| Formula | Space group | System | Functional | Remark | Result |
|---|---|---|---|---|---|
| S substituting for Ti at the (101) twin boundary in C54 TiSi2 | - | 1.24 solute atoms per nm², with a the shortest axis and c the longest | LAK + Landauer transport | the same calculation in r2SCAN missed its lab check on pure metals' clean boundaries; may not be converged | ΔRA relative to the clean boundary 0.492 fΩ m²; RA product 1.46 fΩ m²; mean probability of electron backscattering at the interface 48.5 %; Landauer conductance per unit cross-sectional area 0.3331 ×10¹⁵ S/m² |
| alpha-quartz SiO2 | P3221 | C on O's site next to Sn on Si's site, charge +1, spin 1/2, about C1 symmetry, nucleus: Si with 4 O at 1.59 to 1.70 Å, 2.93 Å from the atom with the most spin | HSE06 | this charge is never the stable one | Voronoi spin population of the atom 0.007 electrons; net s-electron spin within the atom's projector augmented-wave sphere 0.002 electrons; PAW-sphere p spin population of the atom 0.004 electrons; d-projected spin magnetization within the atom's PAW sphere 0.002 electrons |
| single Zn adatom on a free-standing pristine 1T-TiS₂ monolayer | - | at the site where it adsorbs | r2SCAN+rVV10 | - | net atomic charge of Zn from Bader analysis 0.97 e; d_min(Zn–S) 2.21 angstrom |
| the reaction CH3F* → CH3* + F* on Si-terminated tetragonal MoSi2(112) | - | - | rev-vdW-DF2 | a structure isn't fully relaxed | breaking C-F bond distance at the TS 1.82 angstrom; abs(ν_imag) at the TS, rigid slab 411 1/cm; net adsorbate charge at the transition state from Bader analysis -0.40 e; zero-point energy correction to the forward activation energy -0.08 eV |
| clean Au(111) single-crystal surface | - | ordered monolayer of the phosphonic acid C12H27O3P (R-PO(OH)2 → RPO3* + H2, R = dodecyl), 3.92 molecules per square nanometre, with 2 in the computational cell | rev-vdW-DF2 | without the herringbone reconstruction | tail gauche bond count 0 per cell; average number of bonds formed with the substrate 3 per molecule; mean bonding distance between oxygen in the molecule and gold in the surface 2.14 angstrom |
| SbSnTi | Fddd, #70 | structure optimized with r2SCAN, axes chosen so that c > b > a | r2SCAN | - | ballistic conductance per unit area across the (111) plane 0.369 ×10¹⁵ S/m² |
| HBr adsorbed on fluorinated wurtzite ZnO(10-10), with 11.9 F per nm² | - | coverage 0.75 per nm², intact | r2SCAN+rVV10 | the surface is metastable, as it has a lower form; at best metastable, as a reacted form is lower in r2SCAN+rVV10 | deformation energy of the surface 0.23 eV; adsorbate deformation energy 0.02 eV; interaction energy of the deformed adsorbate and surface -0.71 eV; nonlocal dispersion component of E_ads -0.20 eV; change in zero-point energy upon adsorption 0.05 eV; maximum harmonic frequency of the adsorbate 2130 1/cm |
| natively oxidized Cu (modeled by Cu₂O(100), 5.6 μ-OH/nm²) vs amorphous SiO₂ (4.1 OH/nm²) | - | initial uptake of methoxo(methyl)bis(methylcyclopentadienyl)hafnium with no inhibitor, p_precursor = 10 Pa | transition-state theory on rev-vdW-DF2//r2SCAN+rVV10 (no better than guessing on published processes) | this method missed its lab check on sticking probabilities; first steps on ideal surfaces, not a film's selectivity; one patch of a glass that a learned potential made; the reference surface relaxed to a lower form; the slab has a lower form; this approach missed its lab check on selectivity | log₁₀ of the uptake-rate ratio of oxidized Cu to SiO₂ at 150 °C -5.5; log₁₀ of the uptake-rate ratio of oxidized Cu to SiO₂ at 250 °C -5.2; log₁₀ of the uptake-rate ratio of oxidized Cu to SiO₂ at 350 °C -4.5 |
| gas-phase dissociation EtCpH → C5H5 (SMILES [C]1=CC=CC1) + C2H5 | - | parent molecule: 1-ethylcyclopentadiene | PBE0-D3(BJ)//ωB97X-D3(BJ) | not checked against measurements | 0 K bond dissociation energy 4.43 eV |
| an isolated pair of neutral Zn and Sr atoms | - | lowest electronic state found, relative to the separate atoms | scalar-relativistic ωB97M-V | not checked against measurements | E_int at R = 2 Å 5.149 eV; E_int at R = 2.2 Å 3.252 eV; E_int at R = 2.4 Å 2.096 eV; E_int at R = 2.6 Å 1.216 eV; E_int at R = 2.8 Å 0.674 eV; E_int at R = 3 Å 0.349 eV |
| TiCl4 adsorbed on AlN(0001), with OH on three in four of the top Al atoms and H2O on the rest | - | coverage 1.00 per nm², intact | r2SCAN+rVV10 | the slab has an unscreened polarization field; the surface is metastable, as it has a lower form; a bond of the surface opens | net Bader charge of the adsorbate -0.04 e; E_vac(after adsorption) − E_vac(before adsorption) 0.88 eV |
| isolated system of one neutral chromium atom and one neutral platinum atom | - | ΔE = E_pair − ΣE_atom, lowest electronic state identified | scalar-relativistic PBE0 | not checked against measurements; lacks spin-orbit coupling, which matters here | E_int at R = 1.6 Å 5.737 eV; E_int at R = 1.8 Å 0.388 eV; E_int at R = 2 Å -1.697 eV |
| gaseous AlH2Et | - | name: ethyldihydridoaluminium | ωB97X-D3(BJ) | - | Hirshfeld charge on Al 0.52 e; Hirshfeld atomic charge of each terminal H bound to the Al centre -0.17 e; Hirshfeld charge on the ethyl group -0.18 e |
| clean CoSi₂(111) with the surface stacking sequence Si/Co/Si | - | C atom (bonded to 2 O and C, and to Si of the surface) of intact adsorbed CF3COOH, adsorbed at an areal density of 0.91/nm² | r2SCAN on r2SCAN+rVV10 geometries | at best metastable, as a reacted form is lower | net Bader charge of the carbon atom in the ground state 0.51 e; QTAIM charge of C in the presence of the core hole, including the hole's charge -0.19 e; change in adsorbate Bader electron population from the ground state to the core-hole state (overestimates electron transfer) 0.61 |
| a free-standing (001) film of 10 cation layers cut from brookite (Pbca) TiO2 | - | indexed on a 9.2 × 5.4 × 5.1 Å cell, bare | LDA on r2SCAN+rVV10 geometries | not checked against measurements | specific surface energy (mean of both faces) 1.32 J m-2; size of the vacuum-level shift from one face to the other 0.00 eV |
| 4H-silicon carbide | - | B–As complex (B_C–As_Si), 4H polytype, charge 0, on the C site with 4 Si at 1.89 Å and the Si site with 4 C at 1.89 to 1.90 Å, atom: B with 3 Si at 1.92 to 1.93 Å and 1 As at 1.93 Å, part of the defect | r2SCAN ΔSCF | such values missed their lab check, which had only other elements | B 1s XPS chemical shift vs. B on the Si site (q = -1) -2.71 eV; initial-state B 1s binding-energy shift with respect to the B_Si defect with charge -1 -2.47 eV; final-state relaxation contribution to the B 1s BE shift (reference: B on the Si sublattice at charge -1) -0.24 eV |
| AlCu₃ | Pmmn, #59 | migration of a lattice Cu atom into a neighboring V_Cu site, Cu(4e) → equivalent site, d = 2.56 Å, Δx/a = -0.5, Δy/b = 0, Δz/c = -0.33, lattice parameters a < b | PBEsol + a wind-force scattering model | the same calculation in r2SCAN missed its lab check | electron-wind parameter K = ρZ_wind for I ∥ jump vector, counted negative when the wind drives the atom along the electron flow -70 uOhm cm |
| uncovered (110) face of molybdenum | - | O atom (in ClMoO; bonded to Mo, and to 3 Mo of the surface) of reacted MoOCl4 (split into ClMoO (on Mo) and 3 × Cl (on Mo)), adsorbed at an areal density of 0.89/nm² | r2SCAN ΔSCF on r2SCAN+rVV10 geometries | its lab check passed, but had no case like this; other products may be lower | O 1s BE (vs. EF, one-point calibration to experiment) 530.78 eV |
| amorphous InGaZnO4 | - | one H2 molecule, at one cell's lowest site, centred 2.5 Å from the nearest atom of the undisturbed glass, closest contact H to O 2.20 Å | rev-vdW-DF2 on r2SCAN+rVV10 geometries | not checked against measurements; a learned potential made the glass; for the intact gas, which may also react with the glass | insertion energy (from the gas phase, negative when bound) -0.02 eV |
| *Ir(CH₂CHCH₂)(CO)₃ → *Ir(CH₂CCH₂)(CO)₃ + *H over Ir(111) | - | - | harmonic transition-state theory on optB88-vdW//rev-vdW-DF2 | the same calculation in rev-vdW-DF2 missed its lab check on barriers; the barrier may be far too high, as the path may not begin at the reactant's lowest pose; it probably has a faster way to split | log10 of the reverse rate coefficient in s⁻¹ per surface site at 300 °C, for unit coverages of the reacting species 5.6; log10 of the reactive sticking coefficient at 300 °C 0.0 |
| perovskite polymorph of GdScO₃ | - | P21/m phase, (001) film, biaxial strain of -3%, a ≤ b in pseudocubic notation | PBEsol on r2SCAN+rVV10 geometries | not checked against measurements | mean Born effective charge Z*aa of Gd 4.02 e; average Born dynamical charge of Gd along b 3.56 e; site-averaged BEC of Gd along c 4.06 e; mean Born effective charge Z*aa of Sc 4.22 e; average Born dynamical charge of Sc along b 3.96 e; site-averaged BEC of Sc along c 3.96 e |
| Cu atom inserted into amorphous TiO₂ | - | εF = Eg/2, referenced to the VBM | r2SCAN | not checked against measurements; a learned potential made the glass | q of the most stable charge state 2 e |
| wurtzite GaN | P63mc | Al on Ga's site, neutral, 1e20 defects/cm³, averaged over directions | PBEsol (partly with r2SCAN force constants) + T-matrix and Boltzmann transport | the same calculation in r2SCAN missed its lab check | 200 K lattice thermal conductivity 269 W/m-K; 400 K lattice thermal conductivity 120 W/m-K; 600 K lattice thermal conductivity 78.6 W/m-K |
| gaseous Sn(NEtMe)4⁺ | - | doublet, cation of: tetrakis(ethylmethylamido)tin | ωB97X-D3(BJ) | - | shortest central atom–ligand distance d(Sn–N) 1.986 angstrom; longest Sn–N distance from the central atom to a ligand 2.196 angstrom; smallest nitrogen–tin–nitrogen angle 96 °; largest ∠N–Sn–N 121 ° |
| gaseous Te(vinyl)⁺ | - | triplet, cation of: vinyltellurium | r2SCAN-D4//ωB97X-D3(BJ) | the singlet is spin-contaminated, so the true gap is probably about twice this | Eel(S = 0) − Eel(S = 1) 0.27 eV |
| Sn-substituted InP (F-43m, 1.56% Sn occupancy on the In site, 3.1×10²⁰ cm⁻³) | - | periodically arranged neutral dopants, cell fixed to the undoped r2SCAN+rVV10 one | r2SCAN | not checked against measurements | SOC correction to EF − EC in a rigid-band model of the pristine host at equal electron density -0.002 eV |
| aqueous cleavage of the Si-O bond of Si(CH3)2-O in the ring Si(CH3)2O(SiH2O)2 (a cluster model of a low-k organosilicate) by HF | - | 3 additional explicit water molecules, 1 M etchant, associative mechanism | r2SCAN-D4/SMD//B3LYP-D4 | this method missed its lab check | Gibbs energy change ΔG for forming the prereaction complex from the separated reactants at 25 °C 31.8 kJ/mol; Gibbs free energy of the intermediate (adduct) relative to the separated reactants at 25 °C 84.4 kJ/mol; ΔGPC relative to isolated reactants (T = 25 °C) 1.8 kJ/mol |
| Ti on the Cu sublattice at the Σ5 (310)[001] symmetric tilt GB of θ-phase CuAl₂ | - | areal solute density 1/0.91 nm⁻² | RPBE | not checked against measurements; a lower, rearranged form isn't counted | energy of the solute at its most stable segregation site minus that on a substitutional site in bulk CuAl₂ -0.34 eV |
| an isolated pair of neutral He and N atoms | - | lowest electronic state found, spin-unrestricted | scalar-relativistic r2SCAN | - | ⟨S²⟩ at 0.25 Å 0.75; ⟨S²⟩ at 0.3 Å 0.75; ⟨S²⟩ at 0.35 Å 0.75; ⟨S²⟩ at 0.4 Å 0.75; ⟨S²⟩ at 0.45 Å 0.75; ⟨S²⟩ at 0.5 Å 0.75 |
| gas-phase reaction HCl + cyclo[CH2SiH2CH2SiH2] → CH3SiH2CH2SiH2Cl | - | second reactant: a molecular model of a carbosilane ring of two Si; surface modeled: a low-k organosilicate | CCSD(T)//ωB97X-D3(BJ) | not checked against measurements | heat of reaction ΔH at 298 K -174.3 kJ/mol |
| fluorinated hexagonal La2O3(0001), with 15.0 F per nm² | - | band of the La-F stretch of F bonded to three La (one mode per cell), A_cell = 1.2 nm² | rev-vdW-DF2 | not checked against measurements; one of several forms of this termination; less sure, as it couples to atoms that were held | IR intensity per cell from the dynamic dipole normal to the surface 9.4 km/mol |
| (101̄0) face of beta-Si₃N₄ bearing 4.5 NH₂ and 4.5 NH species per square nanometre | - | Cl atom (in Cl3Hf; bonded to Hf; accepting an H bond from N; one of 2 alike) of the adsorbed product of the step N-H* + HfCl4 → N-HfCl3* + HCl, adsorbed at an areal density of 0.76/nm² | r2SCAN on r2SCAN+rVV10 geometries | the product may have lower forms | net Bader charge of the chlorine atom in the ground state -0.71 e; QTAIM charge of Cl in the presence of the core hole, including the hole's charge 0.04 e; change in adsorbate Bader electron population from the ground state to the core-hole state (overestimates electron transfer) 0.20; difference between the highest and lowest initial-state Cl 2p3/2 shifts of like atoms 0.09 eV |